Calculated properties

| Formula | Space group | Case | Method | Calculated band-gap energy [eV] |
|---|---|---|---|---|
| AlGa3AsSb3 | P3m1 | biaxially strained by +2% in the (0001) plane | AM05 | 0.0 |
| Ba2LaTaO6 | C2/m | +1% strain along the [100] axis, no transverse cell relaxation | HSE06 hybrid DFT | 5.1 |
| Pb3Si3N8 | P-6 | biaxially strained by +0.8% in the (0001) plane | PBEsol0 | 1.9 |
| ordered In0.25Al0.75Sb | Fmmm | - | HSE06 hybrid DFT | 0.0 |
| NbFeNi | Pma2 | - | HISS | 0.0 |
| ZrTiGeSi3 | C2 | - | AM05 | 0.0 |
| FeCoCl3I | P1 | - | r2SCAN meta-GGA | 0.7 |
| C4H5N3O2 | P1 | uniaxially strained by -1.5% along [100] | DSH | 5.2 |